We ran HSE06 on Ca on Ga's site next to Fe on Ga's site in wurtzite GaN (space group P63mc) (in its lowest form at each charge) (remark: not checked against measurements) and found that its lowest principal elastic dipole moment at charge +1 and EF = Ev (positive sign: defect expands the lattice) is 8.8 eV, its P2 (principal elastic dipole components ordered P1 ≤ P2 ≤ P3, positive = expansive), q = +1, EF = E_VBM is 16.3 eV and its maximum principal elastic dipole, charge +1, EF − E_VBM = 0 (positive for expansion) is 17.5 eV.

When a lanthanum–silicon defect pair (La_{Hf}–Si_{Hf}) in zircon-type hafnium(IV) silicate (minimum-energy configuration at every charge state) is calculated with DD-r²SCAN (remark: the supercell may bias an open shell's anisotropy; not checked against measurements), the lowest principal elastic dipole moment at charge -2 and EF = Ev (positive sign: defect expands the lattice) is 28.0 eV, the P2 (principal elastic dipole components ordered P1 ≤ P2 ≤ P3, positive = expansive), q = -2, EF = E_VBM is 32.8 eV and the maximum principal elastic dipole, charge -2, EF − E_VBM = 0 (positive for expansion) is 35.4 eV.

We ran DD-r²SCAN on a calcium–silicon defect pair (Ca_{Ga}–Si_{Ga}) in monoclinic gallia (minimum-energy configuration at every charge state) (remark: not checked against measurements) and found that its P_min (q = 0), lowest principal value of the elastic dipole tensor Pij (P > 0 for expansion) is 5.4 eV, its median of the three elastic dipole tensor eigenvalues for the defect with charge 0 (positive when the crystal tends to expand) is 9.6 eV and its P1 in the 0 charge state (elastic dipole principal values ordered P1 ≥ P2 ≥ P3, positive for dilatation of the crystal) is 12.7 eV.

We ran r2SCAN on a magnesium–nitrogen defect pair (Mg_{Al}–N_{O}) in theta-aluminium oxide (minimum-energy configuration at every charge state) (remark: the pair may not be bound; the supercell may bias an open shell's anisotropy; not checked against measurements) and found that its lowest principal elastic dipole moment at charge -1 and EF = Ev (positive sign: defect expands the lattice) is 6.2 eV, its P2 (principal elastic dipole components ordered P1 ≤ P2 ≤ P3, positive = expansive), q = -1, EF = E_VBM is 9.8 eV and its maximum principal elastic dipole, charge -1, EF − E_VBM = 0 (positive for expansion) is 13.2 eV.